First-principles data

Within r2SCAN+SOC, a (11-20)-oriented CaZnPb surface (P63mc, hexagonal) (film thickness 11.8 Å) is found to have a surface energy per unit area of 0.81 J/m².

Within MACE-MPA-0 (machine-learned potential), a (110)-oriented Mg2SeTe surface (I-42d, tetragonal) (film thickness 13.1 Å) is found to have a surface energy per unit area of 0.36 J/m².

The (010) surface of Zr2Ru3PdSi3 (Amm2) (21.7 Å film) was studied in HSE06 (remark: doubtful: it includes the strain energy of another functional's geometry), where its surface energy per unit area equals 2.49 J/m².

a (111)-oriented CrIr3 surface (Pm-3m, cubic) (film thickness 8.7 Å) was studied in mBEEF (remark: doubtful: it includes the strain energy of another functional's geometry), where its surface energy per unit area equals 2.72 J/m².

a (100)-oriented Al3PAs2 surface (Cmc21, orthorhombic) (film thickness 11.9 Å) was studied in HSE06, where its surface energy per unit area equals 0.76 J/m².

Within r2SCAN, a (100)-oriented Cu3Al5 surface (C2/m, monoclinic) (film thickness 4.6 Å) is found to have a surface energy per unit area of 1.18 J/m².

The (110) surface of ZrPtZnIn (F-43m) (6.9 Å film) was studied in r2SCAN+SOC (remark: doubtful: it includes the strain energy of another functional's geometry), where its surface energy per unit area equals 1.12 J/m².

Within LDA, the (11-20) surface of Zr4ZnGaC2 (P-6m2) (6.6 Å film) (remark: doubtful: it includes the strain energy of another functional's geometry) is found to have a surface energy per unit area of 1.98 J/m².

The (11-20) surface of CdHg3S2Te2 (R3m) (10.9 Å film) was studied in Stillinger-Weber (force field), where its surface energy per unit area equals 0.50 J/m².

Within MACE-MPA-0 (machine-learned potential), the (101) surface of MgCo5Ga4 (P4/mmm) (11.2 Å film) is found to have a surface energy per unit area of 2.00 J/m².

The (110) surface of Ta5Nb3 (P4/mmm) (9.3 Å film) was studied in PET-OMAD-S (machine-learned potential), where its surface energy per unit area equals 2.35 J/m².

Within AM05, a (101)-oriented LuAgTe2 surface (P-421m, tetragonal) (film thickness 7.7 Å) (remark: doubtful: it includes the strain energy of another functional's geometry) is found to have a surface energy per unit area of 0.45 J/m².